First-principles data

Formula	Symmetry	System	Theory	Energy relative to the unstrained cell [meV/atom]	Mean in-plane stress, positive in tension [GPa]
MgSiN2	#160	+3% biaxial strain in the (0001) plane, other dimensions held	GGA-PBE	22.48	10.29